First-principles data

## hafnium titanium vanadium nitride (Hf₂Ti₃VN₆) (#6), neutral Hf on the Ti site (Hf_Ti) (site 2 of 3), 24-atom supercell
PBEsol results
remark: doubtful: it relaxed to a cell whose proportions differ from the given one's by over 8%
electronic density of states near the Fermi level (within about 0.4 eV): 0.468 states/eV per atom
spin polarization P close to the Fermi level: 12.80 %
net magnetic moment of the simulation cell (spin only): 1.941 Bohr magnetons
highest spin moment of any atom: 0.794 Bohr magnetons

## manganese copper germanide (Mn₃Cu₄Ge₂) (#189)
SevenNet-0 (machine-learned potential) results
V/N: 12.8 A^3/atom

## ordered AlAs₀.₆Sb₀.₄ (#160), neutral As on the Al site (As_Al) (site 5 of 5), 40-atom supercell, referenced to the pure elements
PBEsol results
energy of formation: 1.80 eV

## intermetallic ZrNb₂Mo₂, (001)-cut slab, with a thickness of about 9 Å, orientation given in the ordered crystal's own axes
HSE06 results
E_vac − EF: 4.55 eV

## barium copper silicide (BaCu₂Si) (#59), neutral native Si interstitial (Siᵢ), 32-atom supercell
HSE06 results
electronic density of states near the Fermi level (within about 0.4 eV): 0.315 states/eV per atom

## indium gallium aluminum phosphide (InGa₂AlP₄) (#156), (112̄0) slab, 3.9 Å thick film
HISS results
calculated E_gap: 3.01 eV

## Hg6SSe2Te3 (P1), neutral Se-on-Te antisite (site 1 of 3), 36-atom cell
HSE06 results
calculated E_LUMO − E_HOMO: 0.000 eV

## zirconium titanium vanadium carbide (ZrTi₃V₂C₆) (#12), (110) slab, 8.7 Å thick film
GAM results
remark: doubtful: it includes the strain energy of another functional's geometry
surface formation energy: 2.00 J/m^2

## Fe5Pt2Pd2Ni (P4mm)
HSE06 results
remark: doubtful: it includes the strain energy of another functional's geometry
formation energy from the elements: -0.34 eV/atom

## ordered Pt₃Ge₁.₅Si₀.₅ (#12), substitutional Pd on the Pt site (Pd_Pt) (next to 3 Ge, 5 Pt and 2 Si), site fraction 1/18
r2SCAN+SOC results
remark: doubtful: it includes the strain energy of another functional's geometry
ΔE_sub: -0.15 eV

## vanadium chromium manganese germanide (VCrMnGe) (#216), neutral vanadium on the Ge site, 32-atom supercell
PBEsol results
remark: doubtful
electronic density of states near the Fermi level (within about 0.4 eV): 0.686 states/eV per atom
spin polarization P close to the Fermi level: -53.01 %
net magnetic moment of the simulation cell (spin only): 14.79 Bohr magnetons
highest spin moment of any atom: 1.305 Bohr magnetons

## BaBiO₆SbSr (#146), substitutional Rb on the Ba site (Rb_Ba), site fraction 1/4
r2SCAN results
unit-cell parameter a: 6.016 Å
c: 14.48 Å
mean dopant-site bond length (CN = 3): 2.823 Å
change in cell volume per atom: -1.033 %

## intermetallic Ti₄Rh₅Al (110) (#123), 4.1 Å thick film
r2SCAN results
surface formation energy: 2.05 J/m^2

## Br₆GeRbSc (112̄0) (#149), 10.5 Å thick film
sX-LDA results
ionization energy: 6.90 eV

## vanadium cobalt germanide (VCoGe) (#62), (100) slab, 14.9 Å thick film
HSE12s results
electronic density of states near the Fermi level (within about 0.2 eV): 0.335 states/eV per atom

## MgNi2In (P63/mmc), (10-10) surface, 3.7 Å film
PBEsol results
calculated E_gap: 0.00 eV

## Ca2LaRuO6 (Pc), Na substituting for Ca (6-fold site), 1 in 8
SevenNet-l3i5 (machine-learned potential) results
remark: not the ground state
ΔE_sub: 3.02 eV

## magnesium hafnium oxide (Mg₂HfO₄) (#141), neutral Mg on the Hf site (Mg_Hf), 28-atom supercell, referenced to the pure elements
r2SCAN results
remark: doubtful: two programs disagree under PBEsol
energy of formation: 8.19 eV

## Ge₂PtTi₆ (#189)
HSE06 results
electronic density of states near the Fermi level (within about 0.4 eV): 0.649 states/eV per atom

## La3FeGa3Ge2 (P-62m)
PBEsol results
formation energy from the elements: -0.63 eV/atom

## intermetallic SrAg₇Zn₅ (#5), neutral native Ag interstitial (Agᵢ), 26-atom supercell
r2SCAN+SOC results
electronic density of states near the Fermi level (within about 0.4 eV): 0.300 states/eV per atom

## NbPtS2Se2 (Pm), sheet, 5 layers
r2SCAN+D3(BJ) results
cleavage energy: 0.50 J/m^2

## C₂Ca₂CoN₂ (#72), substitutional Ga on the Co site (Ga_Co), site fraction 1/4
HSE06 results
ΔE_sub: 2.36 eV

## Cd₄Mg₂SSe₅ (#1)
r2SCAN results
S-wave velocity of the polycrystalline material: 1.851 km/s
Debye characteristic temperature from elastic data: 206.0 K